{"formula": "gaseous pyridine", "case": "C atom (bonded to H, N and C; one of 2 alike), isolated molecular species", "xc": "HSE06 ΔSCF on r²SCAN+rVV10 geometries", "C 1s ionization potential (IP, relative to vacuum, aligned to one experimental line) [eV]": 291.40, "C 1s BE shift from C with 4 bonded H neighbors in CH₄ vapor [eV]": 0.56}
{"formula": "gas-phase dissociative ionization e⁻ + NMe2Pr → CH2NMe2⁺ + C2H5 + 2 e⁻", "case": "parent molecule: N,N-dimethylpropylamine", "xc": "r²SCAN-D4//ωB97X-D3(BJ)", "thermochemical threshold at 0 K [eV]": 8.65}